Computed values

ordered In0.625Al0.375N (space group C2/m, #12), C2/m order with 58% unlike pairs by r2SCAN → atomic volume 11.7 Å3/atom
WSSe, atomically thin sheet, +1.2% biaxial strain in its plane by PBEsol (remark: doubtful) → CBM depth below vacuum 4.16 eV
AgCu2Au (space group P3m1, #156), -1.2% biaxial strain in the (10-10) plane by PBEsol → average DOS within approximately ±0.2 eV of the Fermi level 0.296 states/eV per atom, average v_F 11.07 10⁵ m/s
H4CoO2BrCl (space group Cm, #8) by HSE06 → maximum atom-resolved spin moment 2.707 μB